Calculated properties

crystal & space group & method & result \\
\hline
AlPt$_{5}$Zr & P4/mmm & r²SCAN & quadrupole coupling size (Al) 0.689 MHz; highest NQR line (Al) 0.207 MHz \\
GaCu$_{3}$Ca$_{2}$Ge$_{4}$ & P$\bar{4}$m2 & r²SCAN & quadrupole coupling size (Ga) 13.1 MHz; highest NQR line (Ga) 6.55 MHz \\
RbZn2P3O10 & C2/c & r²SCAN & quadrupole coupling size (Zn) 10.2 MHz; highest NQR line (Zn) 2.97 MHz \\
C$_{9}$H$_{18}$CoN$_{3}$OS$_{2}$ & P$\bar{1}$ & r2SCAN+rVV10 & quadrupole coupling size (O) 7.94 MHz; highest NQR line (O) 2.34 MHz \\
Cu2MnCr3S8 & Pmna & r²SCAN & quadrupole coupling size (Mn) 4.42 MHz; highest NQR line (Mn) 1.29 MHz \\
Ni$_{2}$Ti$_{2}$Zr & P4/mbm & r²SCAN & quadrupole coupling size (Ti) 11.1 MHz; highest NQR line (Ti) 2.16 MHz; field gradient Vzz (Ni) -3.12 ×10²¹ V/m²; field gradient's asymmetry (Ni) 0.76; quadrupole coupling size (Ni) 12.2 MHz; highest NQR line (Ni) 6.67 MHz \\
CsGeBr$_{2}$F & Cm & r2SCAN+rVV10 & quadrupole coupling size (Ge) 63.3 MHz; highest NQR line (Ge) 10.6 MHz; field gradient Vzz (Br) 23.4 ×10²¹ V/m²; field gradient's asymmetry (Br) 0.12; quadrupole coupling size (Br) 175 MHz; highest NQR line (Br) 87.6 MHz \\
RuDyB$_{2}$ & Pnma & r²SCAN & quadrupole coupling size (B) 0.279 MHz; highest NQR line (B) 0.156 MHz \\
palladium antimonide & P2$_{1}$/m & r²SCAN & quadrupole coupling size (Sb) 87.3 MHz; highest NQR line (Sb) 26.1 MHz \\
CuSr$_{2}$AsN & P2$_{1}$/m & r²SCAN & quadrupole coupling size (As) 105 MHz; highest NQR line (As) 56.0 MHz; field gradient Vzz (N) -1.77 ×10²¹ V/m²; field gradient's asymmetry (N) 0.16; quadrupole coupling size (N) 0.876 MHz; highest NQR line (N) 0.692 MHz \\
ordered Mg$_{0.5}$Zn$_{0.5}$Se & Pna2$_{1}$ & r2SCAN+rVV10 & quadrupole coupling size (Zn) 0.370 MHz; highest NQR line (Zn) 0.107 MHz \\
TiPd8Al2 & C2/m & r²SCAN & quadrupole coupling size (Al) 3.88 MHz; highest NQR line (Al) 1.07 MHz \\